{"compound": "In2SeS", "system": "two-dimensional (2D) nanosheet", "method": "HSE06@PBE", "computed direct band gap [eV]": 2.695}
{"compound": "TiWSi4", "space_group": "Amm2", "system": "uniaxially strained by -1% along [100]", "method": "DFT-PBEsol", "volume [Å³ per atom]": 13.8}
{"compound": "SrZrO3", "space_group": "Pm-3m", "system": "on the lattice of SrTiO3", "method": "PET-OMAD-S+D3(BJ) (machine-learned potential)", "remark": "without LO-TO splitting", "highest-frequency Γ mode without LO–TO splitting [cm-1]": 867}
{"compound": "HfZr3O8", "space_group": "I-42m", "method": "DFT-PBEsol", "computed bandgap [eV]": 4.07}
{"compound": "InGa2P3", "space_group": "P3m1", "system": "P = 8 GPa", "method": "DFT-PBE", "lattice constant a [Å]": 3.871, "lattice parameter c [Å]": 9.549, "density ρ [g/cm³]": 4.653, "mean nearest-neighbour (NN) spacing [Å]": 2.340, "average nearest-neighbor distance at the 4-coordinate Ga site [Å]": 2.340}
{"compound": "Ba3ZrTi2O9", "space_group": "Pmm2", "method": "PET-OMat-S (machine-learned potential)", "volume [Å³ per atom]": 14.1}
{"compound": "B2CS", "space_group": "R3m", "method": "HSE06@PBE", "computed direct band gap [eV]": 4.050}
{"compound": "Zr4GeSb7", "space_group": "Pm", "system": "-0.8% biaxial strain in the (001) plane", "method": "DFT (r2SCAN)", "volume [Å³ per atom]": 23.3}
{"compound": "MnFe2Ni3", "space_group": "Pmmm", "system": "ε_biax = -2.4% in the (100) plane", "method": "PET-OMat-S (machine-learned potential)", "volume [Å³ per atom]": 11.0}
{"compound": "K2VCS", "space_group": "P-6m2", "method": "DFT-PBE", "formation enthalpy [eV per atom]": 0.18}
{"compound": "SrTi2ZrO6", "space_group": "P4/mmm", "system": "P = 4 GPa", "method": "DFT (r2SCAN)", "volume [Å³ per atom]": 11.4}
{"compound": "SnCSi6", "space_group": "R3m", "method": "DFT (r2SCAN)", "computed bandgap [eV]": 0.00}